First-principles data

La3 Sb5 Zr1 (P6₃/mcm) | r²SCAN+rVV10 | CIELAB lightness 75 | a* value 1 | CIELAB b* (+ yellow, − blue) 1 | C* 1
C2 Ho1 Mo1 (Pnma) | r2SCAN meta-GGA | R at λ = 450 nm 47 % | R at λ = 550 nm 48 % | R at λ = 633 nm 50 % | R at λ = 650 nm 50 %
As1 Ba2 Ge3 Ru4 (Amm2) | r2SCAN meta-GGA | closest Ru–As contact distance 2.41 Å | closest Ru–Ge contact distance 2.41 Å | closest Ba–Ge contact distance 3.49 Å
SrC2-II (C2/c) | r2SCAN meta-GGA | shear modulus of elasticity 15.9 GPa | Young's modulus 42.9 GPa | Poisson ratio 0.35 | D_calc 3.21 g/cm³ | K 46.9 GPa | universal anisotropy index (5G_V/GR + KV/KR − 6) 5.8 [measured: SrC2 (I4/mmm): density = 3.19 g/cm³ (pycnometry)]
Br9 Ca1 Cs3 Sr2 (P3̄m1) | r²SCAN+rVV10 shifted to the HSE06 gap | long-wavelength index of refraction 1.70 | high-frequency dielectric constant 2.87 | refractive index at 589 nm 1.72 | long-wavelength birefringence 0.000 | birefringence (λ = 589 nm) 0.000 | Abbe number (νd) 35
Mg2VRh3 (P4/mmm) | r2SCAN meta-GGA | average volume per atom 14.3 Å³/atom
Fe2 Mn3 O24 P6 V1 (P1) | r²SCAN+U | enthalpy of formation -2.27 eV atom⁻¹
Hf7 Sc1 (Immm) | r2SCAN meta-GGA | unscreened Drude plasma frequency ħω_p 2.29 eV | minimum unscreened plasma energy over polarizations 2.20 eV | lowest bulk plasmon energy 16.06 eV | plasmonic figure of merit −ε′/ε″ at 633 nm 0.05 | fraction of incident sunlight absorbed by an opaque specimen 41 % | luminous transmittance of a 10 nm thick film 21 %